Calculated properties

When the reaction O-VO(OiPr)2* + H → O-VO(OiPr)(OCMe2)* + H2 (hydrogen abstraction by a radical; following O-H* + VO(OiPr)3 → O-VO(OiPr)2* + iPrOH; the grafted V is bonded to one O of the surface) on OH-terminated α-cristobalite SiO2(101), 4.9 single SiOH/nm² (1.63 nm² cell) is calculated with ωB97M-V//r2SCAN+rVV10 (remark: not checked against measurements), the energy of adsorption before reaction, with negative values for bound states is 0.15 eV, the ΔE_rxn from the separated reactants to the separated products is -1.80 eV, the reaction energy for the lowest-energy site found, between separated reactants and separated products is -2.02 eV, the ΔE_rxn from the separated reactants to the adsorbed products, prior to desorption is -1.87 eV and the energy required to desorb the gaseous product is 0.07 eV.